Formula, Space group, Method, Largest spin moment within a sphere [μB]
La2MnZn3Ge4, #115, r2SCAN, 3.80